compound & symmetry & method & shear modulus [GPa] & Young's modulus [GPa] \\
\hline
Sc4CoGe8 & Pmm2 & r2SCAN & 55 & 138 \\